r²SCANh gives Bi incorporated on the P sublattice (site 1 of 3) in α-P₂Zn₃ (1 out of 16) a theoretical largest Eg near the Fermi energy of 0.863 eV and a theoretical HOMO-LUMO gap of 0.863 eV. Experiment gives undoped P2Zn3 (P42/nmc) a band gap of 1.5 eV. AM05 gives Ge incorporated on the Ga sublattice (site 2 of 2) in orthorhombic AlAs₄Ga₃ in Pmm2 (1 out of 12) (remark: doubtful: it includes the strain energy of another functional's geometry) a substitutional energy of 1.42 eV. PET-OMat-S (machine-learned potential) predicts that the (11-20) surface of Au2Sn3 in R-3c (10.9 Å film) has a surface energy γ of 0.54 J m⁻². MACE-MPA-0 (machine-learned potential) gives tetragonal InPu₂Rh₂ in P4/mbm a formation energy from the elements of -0.59 eV/atom. HSE gives the (101̄0) facet of hexagonal NiP₂W in P6₃/mmc (8.6 Å thick film) a mean density of states in a window of roughly ±0.2 eV centred on EF of 0.409 states/eV per atom. PET-OMAD-S (machine-learned potential) predicts that a 2D sheet of rhombohedral AsSn in R3m (layer number N = 1) (remark: doubtful: it includes the strain energy of another functional's geometry) has a formation energy from the elements of 0.01 eV/atom. r²SCAN predicts that monoclinic As₃Bi₅Se₁₂ in Pm (remark: doubtful: it relaxed to a cell whose proportions differ from the given one's by over 8%) has a volume per atom of 28.8 Å^3/atom. PBEsol+DMFT predicts that Cu incorporated on the Ni sublattice in cubic FeNi₄Zr in F4̄3m (1 out of 16) has a max. long-lived d moment (PM state) of 2.601 μ_B and a max. instantaneous d moment of 2.764 μ_B.